DFT results

At the ωB97M-V//ωB97X-D3(BJ) level, the gas-phase dissociation Hf(MeCp)2(OMe) → Hf(MeCp)(OMe) + MeCp (remark: not checked against measurements; spin-contaminated) shows a bond strength (BDE, 0 K) of 4.33 eV. According to B2GP-PLYP-D3(BJ)//ωB97X-D3(BJ), the gas-phase dissociation SiMe(NMe2)3 → Si(NMe2)3 + CH3 (remark: not checked against measurements) has a bond strength (BDE, 0 K) of 3.86 eV. At the CCSD(T)//ωB97X-D3(BJ) level, the gas-phase dissociation SbOBr → SbO + Br (remark: not checked against measurements) shows a bond strength (BDE, 0 K) of 2.81 eV. At the CCSD(T)//ωB97X-D3(BJ) level, the gas-phase dissociation SbH2(SMe) → SbH2 + SMe (remark: not checked against measurements) shows a bond strength (BDE, 0 K) of 2.33 eV. According to CCSD(T)//ωB97X-D3(BJ), the gas-phase dissociation GeH3(SiMe3) → GeH2(SiMe3) + H (remark: not checked against measurements) has a bond strength (BDE, 0 K) of 3.46 eV. At the ωB97M-V//ωB97X-D3(BJ) level, the gas-phase dissociation CH3CHF → CHF + CH3 (parent molecule: 1-fluoroethyl radical) (remark: not checked against measurements) shows a bond strength (BDE, 0 K) of 3.75 eV. According to CCSD(T)//ωB97X-D3(BJ), the reaction SiH(OH)(g) → SiH(g) + OH(g) (remark: not checked against measurements) has a bond strength (BDE, 0 K) of 5.13 eV. According to PBE0-D3(BJ)//ωB97X-D3(BJ), the reaction RhI(CO)2(g) → Rh(CO)2(g) + I(g) (remark: not checked against measurements) has a bond strength (BDE, 0 K) of 2.67 eV.